DFT results

Y2Cl3 (space group C2/m) was studied in PBE, where its formation energy equals -1.91 eV per atom.
Within r2SCAN, Ir3In (space group Pm-3m) is found to have an electronic density of states near the Fermi level (within about 0.4 eV) of 0.942 states/eV per atom.
MoVSTe3 (space group P3m1) was studied in PBE+D3(BJ), where its electronic density of states near the Fermi level (within about 0.4 eV) equals 0.476 states/eV per atom, its spin polarisation near the Fermi level equals -23.33 % and its maximum site-projected spin moment equals 0.673 μ_B.
LiLa2TaO6 (space group P21/c) was studied in PBE, where its computed Eg equals 3.96 eV.
LiBeIrCu (space group F-43m) was studied in PBE, where its electronic density of states near the Fermi level (within about 0.4 eV) equals 0.261 states/eV per atom.
Within r2SCAN, Zr4CN3 (space group Pm-3m) is found to have a volume of 12.3 A^3/atom.
Within PBEsol, Ni substituting for Cu in chalcopyrite CuGaSe2 (space group I-42d) (1 in 8) is found to have a lattice parameter a of 5.566 Å, a unit-cell parameter c of 11.07 Å, an average of the 4 shortest interatomic distances from the doping site of 2.321 Å and a lattice volume change on a per-atom basis of -0.385 %.
Within RPBE+D3, the (100) face of NaAlSi (space group P4/nmm) (film thickness 4.1 Å) is found to have an E_vac − E_VBM of 3.12 eV.
Within LDA, O substituting for N (site 1 of 3) in Hf3Zr2N5 (space group R-3m) (20% O) is found to have an electronic density of states near the Fermi level (within about 0.4 eV) of 0.334 states/eV per atom.
The (100) face of IrPdSi2 (space group Pmn21) (film thickness 5.2 Å) was studied in PBEsol, where its mean nearest-neighbor separation equals 2.353 Å, its geometric slab thickness excluding atomic radii equals 3.403 Å and its minimum distance between any two atoms equals 2.316 Å.
Mg3CdH2F6 (space group C2/m) was studied in SevenNet-0 (machine-learned potential) (remark: doubtful: the cell and its end members may not have kept one structure), where its ΔE_mix vs. Cmmm Mg3CdF8 and Cmmm Mg3CdH8 equals 48.34 meV atom⁻¹.
Within PBE0@PBE, a sheet of AlSe (space group C2/m) (thickness 1 layer) is found to have a computed Eg of 3.01 eV.
PdNi3 (space group Pmmn) was studied in PET-OMat-S (machine-learned potential), where its volume equals 12.0 A^3/atom.
Within PW91, the (11-20) face of BiPd (space group P63/mmc) (film thickness 10.7 Å) (remark: doubtful) is found to have an electronic density of states near the Fermi level (within about 0.2 eV) of 0.543 states/eV per atom.
Neutral interstitial copper (Cu_{i}) in Ba2FeNbO6 (space group P4/mmm) (vs. pure elements, 30 atoms/cell) was studied in r2SCAN+rVV10 (remark: not the ground state; doubtful: it includes the strain energy of another functional's geometry), where its ΔEf equals 4.07 eV.
The (100) face of alpha-Pt2Si (film thickness 9.9 Å) was studied in PBE, where its work function Φ equals 5.20 eV. Experiment gives Pt2Si (I4/mmm) a work function of 5.6 eV (approximate mid-value of reported values).